Simulation summary

[r2SCAN meta-GGA] Ho5Rh2O12 (holmium rhodium oxide) in C2/m, monoclinic: bulk modulus = 172 GPa